Simulation summary

formula; symmetry; case; theory; result
MgRh₂Ta; P4/mmm; at the lattice parameters of MgWRh₂; DFT-PBEsol; "resistivity times mean free path, ρλ (in the basal plane) 6.588 10⁻¹⁶ Ω m²; resistivity times mean free path, ρλ (along c) 6.128 10⁻¹⁶ Ω m²"
SrW2Si2C; P4/mmm; -; DFT-PBEsol; "resistivity times mean free path, ρλ (in the basal plane) 12.80 10⁻¹⁶ Ω m²; resistivity times mean free path, ρλ (along c) 42.64 10⁻¹⁶ Ω m²; Poisson's ratio (Hill average) 0.225; longitudinal speed of sound in a polycrystal 5.946 km/s; transverse speed of sound in a polycrystal 3.544 km/s; elastic Debye temperature 461.5 K"
CuIr₂Zr; P4/mmm; -; DFT-r2SCAN; "resistivity times mean free path, ρλ (in the basal plane) 8.661 10⁻¹⁶ Ω m²; resistivity times mean free path, ρλ (along c) 19.75 10⁻¹⁶ Ω m²"
TiCoAgCu; P4mm; at 6 GPa; DFT-PBEsol; "resistivity times mean free path, ρλ (in the basal plane) 9.491 10⁻¹⁶ Ω m²; resistivity times mean free path, ρλ (along c) 23.60 10⁻¹⁶ Ω m²"
AgBaCuSi; R3m; -; DFT-r2SCAN; "resistivity times mean free path, ρλ (in the basal plane) 14.73 10⁻¹⁶ Ω m²; resistivity times mean free path, ρλ (along c) 38.10 10⁻¹⁶ Ω m²"
Ge₂TaTiV₂; P4mm; -; DFT-PBEsol; "resistivity times mean free path, ρλ (in the basal plane) 13.63 10⁻¹⁶ Ω m²; resistivity times mean free path, ρλ (along c) 19.29 10⁻¹⁶ Ω m²; Poisson's ratio (Hill average) 0.382"
Pt; Fm-3m; +1% uniaxial strain along [001]; DFT-r2SCAN; "resistivity times mean free path, ρλ (in the basal plane) 3.556 10⁻¹⁶ Ω m²; resistivity times mean free path, ρλ (along c) 3.635 10⁻¹⁶ Ω m²; energy relative to the unstrained cell 0.644 meV/atom; uniaxial stress, positive in tension 1.412 GPa"
AsGaInSb; P4mm; +1.5% equibiaxial strain in (001); DFT-r2SCAN; "resistivity times mean free path, ρλ (in the basal plane) 12.19 10⁻¹⁶ Ω m²; resistivity times mean free path, ρλ (along c) 66.16 10⁻¹⁶ Ω m²; energy relative to the unstrained cell 3.612 meV/atom; mean in-plane stress, positive in tension 1.472 GPa"
Ti4PtZn; P4/mmm; -; DFT-PBEsol; "resistivity times mean free path, ρλ (in the basal plane) 9.454 10⁻¹⁶ Ω m²; resistivity times mean free path, ρλ (along c) 22.72 10⁻¹⁶ Ω m²; Poisson's ratio (Hill average) 0.307; longitudinal speed of sound in a polycrystal 5.352 km/s; transverse speed of sound in a polycrystal 2.826 km/s; elastic Debye temperature 376.4 K"
Ba2CuAu; R3m; on the lattice of Ba2CuZn; DFT-PBEsol; "resistivity times mean free path, ρλ (in the basal plane) 28.15 10⁻¹⁶ Ω m²; resistivity times mean free path, ρλ (along c) 37.85 10⁻¹⁶ Ω m²"
AuNi₂W; P4/mmm; -; r2SCAN+rVV10; "resistivity times mean free path, ρλ (in the basal plane) 7.786 10⁻¹⁶ Ω m²; resistivity times mean free path, ρλ (along c) 10.35 10⁻¹⁶ Ω m²"
Ir₃Ru; I4/mmm; -; DFT-r2SCAN; "resistivity times mean free path, ρλ (in the basal plane) 3.911 10⁻¹⁶ Ω m²; resistivity times mean free path, ρλ (along c) 4.198 10⁻¹⁶ Ω m²"